Neutral V_In (site 8 of 8) in AsIn₈N₇ [Pm, #6] (32-atom supercell, referenced to the pure elements) was studied in PBEsol, where its formation energy equals 0.85 eV. Within LAK, In substituting for Ge (next to 1 C) in SnGe4C [Cm] (12.5% In) is found to have a density of states within about 0.4 eV of the Fermi level of 0.143 states/eV per atom. Within SOGGA, neutral V_Sc (7-fold site) in SSc₂Si [Cmcm, #63] (32-atom supercell, referenced to the pure elements) (remark: doubtful: it includes the strain energy of another functional's geometry) is found to have a formation energy of 3.25 eV. Measurements on GeO2 (argutite, P42/mnm) find a bulk modulus of 258 GPa (isothermal). Within rigid-ion Morse (force field), GeO₂ [C2/m, #12] is found to have a bulk modulus of 222 GPa.